{"formula": "a-InGaZnO4", "case": "In atom (bonded to 6 O at 2.12 to 2.35 Å), quenched sample no. 7, free of defects", "xc": "LAK on r²SCAN geometries", "remark": "such values missed their lab check, which had only other elements; a learned potential made the glass", "quadrupole coupling C_Q of ¹¹⁵In [MHz]": 202}